- YCCl (P2$_1$/c): r²SCAN+rVV10 mean plasma frequency within the layers 3.01 eV
- Y$_3$C$_4$Br$_2$ (C2/m): r²SCAN+rVV10 mean plasma frequency within the layers 4.08 eV